| formula | space group | system | functional | remark | result | experiment |
|---|---|---|---|---|---|---|
| orthorhombic dibarium silicate | - | - | r2SCAN | - | formation energy -3.3 eV atom⁻¹ | formation enthalpy -2287.8 kJ/mol (298 K) |
| CuInGeSe4 | I-4 | - | HSE06 | - | computed minimum direct band gap 1.74 eV; computed E_gap with SO coupling 1.63 eV | CuInGeSe4 (tetragonal): band gap 1.26 eV |
| SrCaMgTeO6 | Pc | (11-1) facet | r2SCAN | - | surface energy per unit area 1.4 J/m² | - |
| thallium cadmium triiodide (TlCdI3) | Pnma | - | HSE06 | - | computed electronic band gap 3.0 eV | - |
| magnesium mercury selenide (Mg2HgSe3) | Cc | (010) facet | r2SCAN+rVV10 | - | ionization potential (IP) 6.3 eV | - |
| Be15Ge16BiP32 | P-4 | - | HSE06 | - | formation energy -0.3 eV atom⁻¹ | - |
| 2H-CuScO2 | P63/mmc | - | r2SCAN+U+rVV10 | - | formation energy -2.7 eV atom⁻¹ | - |
| diarsenic pentaselenide (As2Se5) | Fdd2 | - | r2SCAN+rVV10 | - | total magnetic moment per atom 0.0 Bohr magnetons per atom | - |
| intermetallic Sc2Mg3Tl3 | Pmmm | - | r2SCAN | - | particle elongation (Gibbs–Wulff construction) 1.04; flatness of the equilibrium crystal shape 1.056; area-averaged γ of the equilibrium crystal shape (ECS) 0.90 J/m²; ΔEf (5 nm particle) -0.060 eV atom⁻¹; sphericity of the equilibrium crystal shape 0.93 | - |
| CrO(PO4) | P4/n | - | r2SCAN+U+rVV10 | - | V/N 11 Å3/atom | - |
| intermetallic Mn3Pd5Sn2 | R-3m | (10-11) facet | r2SCAN | - | work function Φ 4.0 eV | - |
| SnVO4 | Cmmm | - | HSE06 | - | computed electronic band gap 2.7 eV | - |
| intermetallic LaZn11 | I4_1/amd | (301) facet | r2SCAN | - | surface energy per unit area 1.2 J/m² | - |
| OsGe32Si31 | P-43m | (310) surface | r2SCAN | may be polar | surface energy per unit area 1.4 J/m² | - |
| Fe4(P4O13)(PO4)(P2O7) | P-1 | - | r2SCAN+U | the magnetic order is undecided | maximum local magnetic moment 4.03 Bohr magnetons; saturation magnetization 0.13 T; E(lowest non-FM order) − E(FM) -14 meV per magnetic atom | - |
| barium aluminum oxide (Ba3AlO5) | I4/mcm | (101) facet | the study of adsorption in HSE06 (starting from r2SCAN's structures) | - | energy of fluorine adsorption with the Heyd–Scuseria–Ernzerhof (HSE06) functional -0.09 eV | - |